DFT results

Compound, Symmetry, Case, Theory, Surface energy [J/m^2]
Y2CuZn2, C2/m, "(010) slab, Y2CuZn2 termination above Y2CuZn2", r²SCAN, 1.34
TiPdGe, Pnma, "(100) slab, Ti termination above Pd", r²SCAN, 2.03